With DD-PBE0 on HSE06 geometries, we obtain for interstitial Fe (Fe_i) in baddeleyite-type hafnium oxide (charge 0, spin 1, about C1 symmetry, nucleus: Fe with 3 O at 1.96 to 2.04 Å and 4 Hf at 2.55 to 2.75 Å, part of the defect and with the most spin) (remark: transition-metal guests' couplings missed their lab check; the orbital term is left out, and may be large) an isotropic ⁵⁷Fe hyperfine coupling constant A_iso of -38.8 MHz and a ⁵⁷Fe dipolar hyperfine parameter A_dip (A∥ = A_iso + 2A_dip) of -6.90 MHz. Calculations on cyclo[C(CCH3)CCHCHCH](ads) on CoSi2(111), Si-terminated with r²SCAN+rVV10//rev-vdW-DF2 (remark: the same calculation in rev-vdW-DF2 missed its lab check) yield a formation energy referenced to gas-phase CH4 and H2 of 8.55 eV. Calculations on a slab model of the monoclinic Hf0.5Zr0.5O2 (010) surface (P21/c, free-standing, 3 cation layers) (Hf and Zr ordered on alternating planes, unpassivated) with PBEsol on r²SCAN+rVV10 geometries (remark: not checked against measurements; it may have no barrier to the lower form; only metastable) yield a surface energy (mean of both faces) of 2.03 J m⁻², an energy above the bulk monoclinic (P21/c) polymorph of 1122.1 meV per cation and a size of the vacuum-level shift from one face to the other of 0.38 eV. Calculations on a native Zr interstitial (Zr_i) in monoclinic zirconia (charge +3, spin 1/2, about C1 symmetry, nucleus: Zr with 7 O at 2.03 to 2.38 Å and 1 Zr at 2.57 Å, part of the defect and with the most spin) with HSE (remark: not checked against measurements) yield a ⁹¹Zr quadrupole coupling constant CQ of -72.2 MHz and an asymmetry parameter η of 0.19. Calculations on the reaction [C2H3O2]* + WCl5 → Cl* + [C2H3O2]WCl4* at a full inhibitor layer of acetic acid (bound by AcOH → C2H3O2* + ½ H2; 5.6 per nm²) on pristine TiN(100) (1.78 nm² periodic slab, gas held at 10 Pa) with transition-state theory on rev-vdW-DF2//r²SCAN+rVV10 (remark: not checked against measurements; an unconfirmed saddle; each molecule is taken to wait as the bound ion; in the adsorbed product the ligand only bridges to the surface; the adsorbed precursor is ionized, so this holds only at about one per cell; the product can fall back, so it assumes a further step that takes 1 s; with estimated vibrations) yield a log10 of the site-normalized net reaction rate in s⁻¹ at 250 °C, with competing channels neglected of -12.2, a log10 of the site-normalized net reaction rate in s⁻¹ at 400 °C, with competing channels neglected of -12.8 and a log10 of the site-normalized net reaction rate in s⁻¹ at 550 °C, with competing channels neglected of -13.2. Calculations on charge-compensated Gd/Ga co-doped polar orthorhombic Hf0.5Zr0.5O2 (Pca2_1) with Gd on 3.12% and Ga on 3.12% of cation sites and vacancies on 1.56% of O sites (stress-free, single Hf15Zr15GdGaO63 special quasirandom structure, collective polarization reversal through the nonpolar tetragonal intermediate) with r²SCAN+rVV10 (remark: 4f levels left out) yield a V/N_cation at the transition state of 33.66 Å³ and a theoretical band-gap energy (at the transition state) of 4.21 eV. Calculations on an ordered monolayer of the alkyne C12H5F17 (Si-H* + R-C≡CH → Si-CH=CHR*, R = 1H,1H,2H,2H-perfluorodecyl) on (100)-oriented silicon (2x1 reconstruction, each dimer atom passivated by one hydrogen atom) (grafting density 3.38 molecules/nm², 2 per simulation cell) with rev-vdW-DF2 (remark: this kind of calculation missed its lab check; such changes were mostly too negative) yield a change in work function after coating, taken as the vacuum-level step with band bending neglected of 0.81 eV. Calculations on N_O with added F near the a-Al2O3/a-InGaZnO4 interface (z = 6.5 Å into amorphous InGaZnO4, with z = 0 at interface 1) with TASK (remark: one site in one model; a metastable level in HSE06; includes a wider rearrangement of the stack; the same calculation in HSE06 missed its lab check) yield an ε(+2/+1) − E_VBM, a-InGaZnO4 of 1.39 eV and an ε(+1/0) − E_VBM, a-InGaZnO4 of 1.26 eV.